DFT results

compound; theory; remark; segregation energy from the Ru lattice interior, most stable bulk site as reference (negative = stable segregation) [eV]
N diffusion along the Σ13 (31-40)[0001] symmetric tilt grain boundary in hcp Ru; PBEsol; the same calculation in r2SCAN missed its lab check; -1.58